Simulation summary

Calculations on the Td-WTe2/ML BiOBr contact with r2SCAN+rVV10 with HSE06 band edges (remark: this method failed a lab check: a barrier's change between two contacts, against spectra) yield a hole barrier of 3.279 eV.